Computed values

Formula	Case	Method	Remark	net GPC (Si, 200 °C) [atoms/nm²]	net GPC (Ti, 200 °C) [atoms/nm²]	net GPC (Si, 300 °C) [atoms/nm²]	net GPC (Ti, 300 °C) [atoms/nm²]
thermal ALD of TiSi₂ on Si/Ti-terminated C54-TiSi₂(131) (axes a < b < c) from TiF₄, then SiH₃N(CH₃)₂	doses: 10 Pa for 2 s then 100 Pa for 10 s, with 5 s purges	a mean-field microkinetic model on optB88-vdW//rev-vdW-DF2 (worse than guessing on published processes)	this model missed its lab check; some by-products' volatility is assumed; saturation is unsure, as dense layers rebuild the surface; no growth of TiSi2, with solid C favoured; that may be false, as this functional puts deposition too far uphill	0.00	0.00	0.00	0.00